First-principles data

formula; case; theory; remark; specific resistance of one spin channel alone (spin up) [fΩ m²]; specific resistance of one spin channel alone (spin down) [fΩ m²]
substitutional Co (on Si) at the (101) twin interface in Strukturbericht C54 TiSi₂; areal solute density 1.24 atoms/nm², lattice parameters ordered a < b < c; LDA + Landauer transport; "the same calculation in r2SCAN missed its lab check on pure metals' clean boundaries; what a magnetic solute adds depends strongly on the functional; the functionals differ on the solute's moment; may not be converged; its magnetic state is unsure"; 2.18; 2.18